α-cristobalite SiO2(101) with 4.9 single silanols per nm², reaction O-SiH2(NHtBu)* + OH → O-SiH2(OH)* + NHtBu (ligand's substitution by a radical; following O-H* + SiH2(NHtBu)2 → O-SiH2(NHtBu)* + tBuNH2; the grafted Si is bonded to one O of the surface), 1.63 nm² cell
functional: r²SCAN+rVV10
remark: not checked against measurements; no saddle was found
ΔE‡ (from the start of the path): 0.00 eV
overall reaction barrier, maximum energy rise from any state to a subsequent state, including product desorption: 0.91 eV

clean Ge(111) 2×2 surface with Ge adatoms, reaction Si3H8(g) → Si2H5* + SiH3* (dissociative adsorption; Si2H5 goes to the Ge rest atom and SiH3 to the Ge adatom) at an adatom and the nearest rest atom (bare Ge and bare Ge), slab model with a 1.66 nm² lateral cell
functional: HSE06-D3(BJ)//r²SCAN+rVV10
remark: r2SCAN+rVV10 missed its lab check on barriers
E_a from the adsorbed state: 0.73 eV
apparent barrier referenced to separated reactants: 0.03 eV
activation energy of the reverse reaction: 1.77 eV
ΔE‡_overall, largest rise from any state to a subsequent one: 0.73 eV